Calculated properties

Task: estimate the r2SCAN molecular dynamics result for the recoil ejection of Al from the surface of clean Al(100) surface (kick 50° from the outward normal at a random open azimuth to the Al atom, which has 8 Al-Al bonds to the surface and is outermost, 1.27 nm² cell at 0 K) (remark: not checked against measurements).
Answer: outward kinetic energy left to the Al once it has escaped (estimated after a recoil of 7.923 eV) 0.10 eV, outward kinetic energy left to the Al once it has escaped (estimated after a recoil of 8.405 eV) 0.33 eV and outward kinetic energy left to the Al once it has escaped (estimated after a recoil of 9.612 eV) 0.93 eV